compound, symmetry, system, theory, remark, result
PdIrLa2 (010), Amm2, slab thickness = 3.9 Å, mBEEF, -, E_vac − E_F 2.28 eV
AlIr2TaSr, I-4m2, "neutral Ir-site vacancy, 25-atom supercell, referenced to the pure elements", MS-B86bl, doubtful: it includes the strain energy of another functional's geometry, defect formation enthalpy ΔH_f 3.04 eV
Mg3Y3AuCu2, P31m, "neutral Au-on-Cu antisite, 27-atom cell", HSE, -, density of states within about 0.4 eV of the Fermi energy 0.700 states/eV per atom
Al6RhIr3, P3m1, "neutral Ir-site vacancy (site 2 of 3), 30-atom supercell, referenced to the pure elements", PET-OMat-S (machine-learned potential), -, defect formation enthalpy ΔH_f 1.70 eV